| Crystal | Space group | Case | Method | Result |
|---|---|---|---|---|
| V2AgPd5 | I4/mmm | on the lattice of V2NiPd5 | LDA | net magnetic moment μ 0.42 μ_B/atom |
| Cs4AgI3 | Cmmm | - | HISS+SOC | calculated band gap 2.57 eV |